Simulation summary

Task: estimate the r²SCAN result for Li2RhScO4 [P-3m1].
Answer: volume 12.3 Å³ per atom

Task: estimate the r²SCAN result for PtGe2 [#58] (remark: doubtful: it includes the strain energy of another functional's geometry).
Answer: formation energy -0.33 eV per atom